r2SCAN+D4 gives a sheet of Sb2Se3 (space group Pnma) (1 layer) a CBM depth below vacuum of 4.29 eV. As measured, Sb2Se3 (Pnma) has an electron affinity of 4.15 eV.